compound & symmetry & method & remark & lowest Γ-point phonon frequency excluding acoustic modes (imaginary reported as negative) [cm⁻¹] \\
\hline
AgCu$_{5}$ & P4/mmm, tetragonal & DFT-PBEsol & - & 81.07 \\
Hf$_{2}$RuRh & P4/mmm, tetragonal & DFT-PBEsol & - & 88.55 \\
Sb$_{3}$Te$_{2}$ & R$\bar{3}$m, rhombohedral & DFT-PBEsol & - & 49.93 \\
Fe3Co2 & I4/mmm & EAM (force field) & - & 169.5 \\
TaCo6Al5 & Cmmm & DFT-r2SCAN & doubtful & 147.6 \\
W2Se3Te & P2/m & rVV10 & - & 19.54 \\
LaHS$_{2}$ & P2$_{1}$/m, monoclinic & GAM & - & 71.21 \\
NbCrTe$_{5}$ & P2$_{1}$/m, monoclinic & DFT-PBEsol & - & 33.50 \\
BaMgZn$_{2}$Ga$_{2}$ & P$\bar{3}$m1, trigonal & SevenNet-0 (machine-learned potential) & - & 48.74 \\
NbMoCo$_{4}$ & P$\bar{3}$m1, trigonal & SevenNet-0 (machine-learned potential) & - & 40.69 \\
Mg3VRh4 & P4/mmm & DFT-PBEsol & - & 85.38 \\
Cr$_{2}$WMoN$_{4}$ & P$\bar{6}$m2, hexagonal & SevenNet-0 (machine-learned potential) & - & -26.09 \\
CoTeBr & Pmmn, orthorhombic & rVV10 & - & 63.06 \\
Ti$_{3}$Ru$_{4}$Zn & R$\bar{3}$m, rhombohedral & DFT-PBEsol & - & 138.3 \\
Sc$_{5}$Co & C2/m, monoclinic & DFT-PBEsol & - & 106.6 \\
Hf$_{2}$TiSnS$_{8}$ & C2/m, monoclinic & MACE-MPA-0+D3(BJ) (machine-learned potential) & - & 40.10 \\
Nb5VW4 & P4/mmm & DFT-PBEsol & - & 39.33 \\
ordered K$_{0.5}$Na$_{0.5}$C & Pnma, orthorhombic & DFT-PBEsol & - & 78.47 \\
Ca$_{3}$Pd$_{2}$Au & Cmmm, orthorhombic & DFT-PBEsol & - & 25.67 \\
RuRh2NiAl4 & P4mm & DFT-PBEsol & - & 98.94 \\
Sc$_{5}$GeTe$_{5}$ & C2/m, monoclinic & PET-MAD-S 1.6 (machine-learned potential) & - & 49.03 \\
LuTlPo$_{2}$ & R$\bar{3}$m, rhombohedral & PET-MAD-S 1.6 (machine-learned potential) & - & 30.54 \\
MgZrCo2 & Fm-3m & EAM (force field) & - & 170.2 \\
TiW$_{2}$NbO$_{8}$ & Imm2, orthorhombic & MACE-MPA-0 (machine-learned potential) & doubtful: it relaxed to a cell whose proportions differ from the given one's by over 8% & -58.68 \\
WCr3Al2C2 & P3m1 & DFT-PBEsol & - & 83.25 \\
Pt$_{2}$PdSi$_{4}$ & R$\bar{3}$m, rhombohedral & MACE-MPA-0 (machine-learned potential) & - & 56.05 \\
Y$_{3}$Sc$_{2}$ & C2/c, monoclinic & DFT-PBEsol & - & 67.05 \\
WMoS$_{3}$Te & Cm, monoclinic & PET-MAD-S 1.6+D3(BJ) (machine-learned potential) & - & 108.9 \\
Au$_{7}$Cu$_{2}$ & P$\bar{6}$2m, hexagonal & DFT-PBEsol & - & 23.58 \\
TiSn4S8Se2 & C2/m & PET-OMAD-S+D3(BJ) (machine-learned potential) & - & 44.49 \\
Cu$_{2}$O$_{3}$ & Fdd2, orthorhombic & DFT-PBEsol & - & 144.8 \\
Mn$_{4}$FeNi$_{5}$ & P4/mmm, tetragonal & DFT-PBEsol & - & 80.56 \\